At the rev-vdW-DF2 level, the dissociation of adsorbed Si3H8 into adsorbed SiH3SiHSiH3 and H on Si/Ti-terminated C54 TiSi2(131) (a < b < c setting) (remark: it probably has a faster way to split) shows a stretched Si-H bond length in the TS geometry (bond breaking) of 2.16 Å, a TS imaginary mode frequency with a frozen slab (absolute value) of 501 cm-1, a total net Bader charge of the adsorbed species in the TS geometry of -1.54 e and a zero-point energy correction to the forward activation energy of -0.04 eV.
At the rev-vdW-DF2 level, the decomposition of adsorbed SiHOC(CH3)(CHC(CH3)(O)) to adsorbed SiOC(CH3)(CHC(CH3)(O)) and an adsorbed hydrogen atom on the silicon-terminated (011) surface of PtSi (indexed with b < a < c) shows a stretched Si-H bond length in the TS geometry (bond breaking) of 1.98 Å, a TS imaginary mode frequency with a frozen slab (absolute value) of 646 cm-1, a total net Bader charge of the adsorbed species in the TS geometry of -1.08 e and a zero-point energy correction to the forward activation energy of -0.11 eV.
According to rev-vdW-DF2, the surface reaction SiH3* → SiH2* + H* on the Si-terminated IrSi(011) surface (axes b < a < c) (remark: the saddle is mainly another motion than the bond's breaking; further bonds break past the saddle) has a stretched Si-H bond length in the TS geometry (bond breaking) of 2.49 Å, a TS imaginary mode frequency with a frozen slab (absolute value) of 88 cm-1, a total net Bader charge of the adsorbed species in the TS geometry of 0.68 e and a zero-point energy correction to the forward activation energy of -0.07 eV.
According to rev-vdW-DF2, surface decomposition of SiHF3* to SiF3* + H* on the Si termination of tetragonal-phase WSi2(112) has a stretched Si-H bond length in the TS geometry (bond breaking) of 1.61 Å, a TS imaginary mode frequency with a frozen slab (absolute value) of 168 cm-1, a total net Bader charge of the adsorbed species in the TS geometry of -0.28 e and a zero-point energy correction to the forward activation energy of -0.08 eV.
At the rev-vdW-DF2 level, surface decomposition of SiHCl2* to SiCl2* + H* on the Si termination of Mo3Si(110) shows a stretched Si-H bond length in the TS geometry (bond breaking) of 1.99 Å, a TS imaginary mode frequency with a frozen slab (absolute value) of 424 cm-1, a total net Bader charge of the adsorbed species in the TS geometry of -0.47 e and a zero-point energy correction to the forward activation energy of -0.07 eV.
According to rev-vdW-DF2, *SiH2Br2 → *SiHBr2 + *H over Mo(110) (remark: it probably has a faster way to split; the saddle is mainly another motion than the bond's breaking; further bonds break past the saddle) has a stretched Si-H bond length in the TS geometry (bond breaking) of 1.67 Å, a TS imaginary mode frequency with a frozen slab (absolute value) of 64 cm-1, a total net Bader charge of the adsorbed species in the TS geometry of -0.95 e and a zero-point energy correction to the forward activation energy of -0.05 eV.
According to rev-vdW-DF2, the elementary step SiHF* → SiF* + H* on the Ni-terminated (100) surface of δ-Ni2Si (axes b < a < c) has a stretched Si-H bond length in the TS geometry (bond breaking) of 2.19 Å, a TS imaginary mode frequency with a frozen slab (absolute value) of 527 cm-1, a total net Bader charge of the adsorbed species in the TS geometry of 0.28 e and a zero-point energy correction to the forward activation energy of -0.06 eV.
At the rev-vdW-DF2 level, the elementary step *SiH → *H + *Si on Ru(0001) shows a stretched Si-H bond length in the TS geometry (bond breaking) of 2.09 Å, a TS imaginary mode frequency with a frozen slab (absolute value) of 284 cm-1, a total net Bader charge of the adsorbed species in the TS geometry of 0.37 e and a zero-point energy correction to the forward activation energy of -0.06 eV.
At the rev-vdW-DF2 level, H transfer to the surface (SiH3Cl* → SiH2Cl* + H*) on the Si-terminated (112) slab of tetragonal MoSi2 with a preadsorbed F layer of 14.5 atoms nm⁻² (simulation cell of 1.24 nm² in the surface plane) (remark: the layer has a lower arrangement that the search missed; the surface itself rearranges; the layer rearranges into a higher form than its reference, and a lower one may exist; may include a further rebuilding of the surface) shows a stretched Si-H bond length in the TS geometry (bond breaking) of 2.00 Å, a TS imaginary mode frequency with a frozen slab (absolute value) of 824 cm-1, a total net Bader charge of the adsorbed species in the TS geometry of -0.16 e and a zero-point energy correction to the forward activation energy of -0.05 eV.
At the rev-vdW-DF2 level, SiHI2* → SiI2* + H* on Co/Si-terminated CoSi2(110) shows a stretched Si-H bond length in the TS geometry (bond breaking) of 2.14 Å, a TS imaginary mode frequency with a frozen slab (absolute value) of 513 cm-1, a total net Bader charge of the adsorbed species in the TS geometry of -0.05 e and a zero-point energy correction to the forward activation energy of -0.06 eV.
At the rev-vdW-DF2 level, the reaction SiH4* + Cl* → SiH3* + HCl* on Co/Si-terminated CoSi(100) shows a stretched Si-H bond length in the TS geometry (bond breaking) of 2.12 Å, a length of the forming H-Cl bond in the transition state of 1.43 Å, a TS imaginary mode frequency with a frozen slab (absolute value) of 57 cm-1, a total net Bader charge of the adsorbed species in the TS geometry of -0.22 e and a zero-point energy correction to the forward activation energy of -0.05 eV.
According to rev-vdW-DF2, SiH2I* -> SiHI* + H* on RhSi(011) with the MnP structure, Si-terminated, in the b < a < c setting has a stretched Si-H bond length in the TS geometry (bond breaking) of 2.39 Å, a TS imaginary mode frequency with a frozen slab (absolute value) of 446 cm-1, a total net Bader charge of the adsorbed species in the TS geometry of 0.34 e and a zero-point energy correction to the forward activation energy of -0.07 eV.
According to rev-vdW-DF2, SiHOC(CH3)(CHC(CH3)(O))(a) → SiOC(CH3)(CHC(CH3)(O))(a) + H(a) on NiSi (111) with Ni/Si termination (remark: the saddle has no imaginary mode on a rigid slab; the saddle is mainly another motion than the bond's breaking) has a stretched Si-H bond length in the TS geometry (bond breaking) of 1.52 Å, a total net Bader charge of the adsorbed species in the TS geometry of -2.28 e and a zero-point energy correction to the forward activation energy of -0.04 eV.
At the rev-vdW-DF2 level, the reaction SiHCl* → SiCl* + H* on Si/Ti-terminated Ti5Si3(0001) (remark: the program warned about an electronic state; the barrier may be too low, as DFT didn't follow the whole path) shows a stretched Si-H bond length in the TS geometry (bond breaking) of 2.17 Å, a TS imaginary mode frequency with a frozen slab (absolute value) of 70 cm-1, a total net Bader charge of the adsorbed species in the TS geometry of -1.29 e and a zero-point energy correction to the forward activation energy of -0.04 eV.
According to rev-vdW-DF2, *SiH2 → *SiH + *H over Cu(111) has a stretched Si-H bond length in the TS geometry (bond breaking) of 2.06 Å, a TS imaginary mode frequency with a frozen slab (absolute value) of 454 cm-1, a total net Bader charge of the adsorbed species in the TS geometry of 0.07 e and a zero-point energy correction to the forward activation energy of -0.07 eV.
At the rev-vdW-DF2 level, the reaction SiHBr2* → SiBr2* + H* on Si-terminated TaSi2(10-12) shows a stretched Si-H bond length in the TS geometry (bond breaking) of 2.13 Å, a TS imaginary mode frequency with a frozen slab (absolute value) of 395 cm-1, a total net Bader charge of the adsorbed species in the TS geometry of -0.58 e and a zero-point energy correction to the forward activation energy of -0.08 eV.